Simulation summary

According to r2SCAN, a silicon vacancy with 3 added hydrogen atoms near the interface of Si2N2O on silicon(001) (located in Si, interface 1 at a distance of 3.5 Å) (remark: one site in one model; a broken-symmetry spin state; this method missed its lab check) has a Si-H bond length, charge state +1 of 1.487 Å, a harmonic Si-H stretch wavenumber, charge state +1 of 2153 cm-1, an anharmonic Si-H stretch LVM frequency, charge state +1 of 2075 cm-1, a harmonic ν(Si-D) at q = +1 of 1549 cm-1 and an anharmonic Si-D stretching frequency, charge state +1 of 1509 cm-1.